HSE gives a CoAl₁₂(001) slab (Im3̄) (11.1 Å film) (remark: doubtful: the k-mesh, or the interpolation on it, may be too coarse) a density of states within about 0.2 eV of the Fermi energy of 0.327 states/eV per atom.
OFR2 predicts that VNi₅ (Cmmm) has a density of states within about 0.2 eV of the Fermi energy of 1.107 states/eV per atom.
BEEF-vdW gives the (001) surface of PtSbAs (P21/c) (9.4 Å film) a density of states within about 0.2 eV of the Fermi energy of 0.386 states/eV per atom.
r²SCAN+SOC gives a HfB(001) slab (Cmcm) (11.2 Å film) a density of states within about 0.2 eV of the Fermi energy of 0.513 states/eV per atom.
r²SCAN gives a La₂AlSi(010) slab (Pmc2₁) (12.1 Å film) a density of states within about 0.2 eV of the Fermi energy of 1.014 states/eV per atom.
GGA-PBEsol predicts that a SrCa₄Ag₂(100) slab (P2₁/m) (7.7 Å film) has a density of states within about 0.2 eV of the Fermi energy of 0.818 states/eV per atom.
GGA-PBEsol gives the (0001) surface of Li2ZnSi (P63/mmc) (16.3 Å film) a density of states within about 0.2 eV of the Fermi energy of 0.097 states/eV per atom.
optB86b-vdW gives the (110) surface of NbNiCuAl (F-43m) (10.6 Å film) a density of states within about 0.2 eV of the Fermi energy of 0.526 states/eV per atom.
GGA-PBEsol gives W₃Mo₂Ni (Amm2) a density of states within about 0.2 eV of the Fermi energy of 0.833 states/eV per atom.
rev-vdW-DF2 gives a Ta₂WGe₆(001) slab (C222) (6.7 Å film) a density of states within about 0.2 eV of the Fermi energy of 0.793 states/eV per atom.
r²SCAN predicts that In₂Se (P3̄m1) has a density of states within about 0.2 eV of the Fermi energy of 0.285 states/eV per atom and an average Fermi velocity of 8.406 10⁵ m/s.
LDA predicts that YRu₂GeSi (I4mm) has a density of states within about 0.2 eV of the Fermi energy of 0.522 states/eV per atom.
AM05 predicts that a Pd₂AsTe(010) slab (P2₁/c) (16.1 Å film) has a density of states within about 0.2 eV of the Fermi energy of 0.520 states/eV per atom.
WC predicts that a Sr₂Pt₄Si₃(100) slab (I4̄m2) (4.1 Å film) has a density of states within about 0.2 eV of the Fermi energy of 0.491 states/eV per atom.
r²SCAN predicts that a Ni₃In(100) slab (I4/mmm) (3.8 Å film) has a density of states within about 0.2 eV of the Fermi energy of 0.932 states/eV per atom, a spin polarization around the Fermi energy of -52.11 % and a largest local spin magnetic moment μ_spin of 0.771 μ_B.
r²SCAN predicts that a MoNiB₂(010) slab (P2₁/m) (12.1 Å film) has a density of states within about 0.2 eV of the Fermi energy of 0.355 states/eV per atom.
r²SCAN+SOC gives the (100) surface of YbAu2Si2 (I4/mmm) (10.6 Å film) (remark: doubtful) a density of states within about 0.2 eV of the Fermi energy of 2.249 states/eV per atom.
LDA gives a slab cut parallel to the (001) plane of Ba₄InO (about 9 Å thick (on the ordered crystal's own axes)) a density of states within about 0.2 eV of the Fermi energy of 1.269 states/eV per atom.
TASK gives an ordered LaSe₀.₈S₀.₂(100) slab (I4/mmm) (4.2 Å film) a density of states within about 0.2 eV of the Fermi energy of 1.048 states/eV per atom.
GGA-PBEsol gives a BaLa₃(101̄0) slab (R3̄m) (10.8 Å film) a density of states within about 0.2 eV of the Fermi energy of 1.754 states/eV per atom.
r²SCAN predicts that a slab cut parallel to the (110) plane of Co₄Ni (about 8 Å thick ({210} on the underlying cubic axes)) has a density of states within about 0.2 eV of the Fermi energy of 0.740 states/eV per atom, a spin polarization around the Fermi energy of -65.23 % and a largest local spin magnetic moment μ_spin of 2.121 μ_B.
HSE predicts that Ni₃InAl₂ (P4/mmm) has a density of states within about 0.2 eV of the Fermi energy of 0.258 states/eV per atom.
HSE predicts that a Sr₂PbGe₂(100) slab (Cmmm) (6.0 Å film) has a density of states within about 0.2 eV of the Fermi energy of 0.665 states/eV per atom.
HSE gives the (101) surface of LaTiSb2 (P4/nmm) (11.9 Å film) a density of states within about 0.2 eV of the Fermi energy of 0.664 states/eV per atom.